Computed values

Calculations on SiSn in P6$_{3}$mc, No. 186 (+2% uniaxial strain along [1-100], other dimensions held) with PET-MAD-S 1.6 (machine-learned potential) (remark: without LO-TO splitting) yield an ω$_{max}$(Γ) of 334 cm⁻¹.
Experiment gives unstrained NbC (Fm-3m) a zone-centre TO phonon of 17 THz (zone-centre optical mode, TO and LO not distinguished). Calculations on rock-salt NbC (+1.6% biaxial strain in the (001) plane, other dimensions held) with MEAM (force field) (remark: without LO-TO splitting) yield an ω$_{max}$(Γ) of 540 cm⁻¹.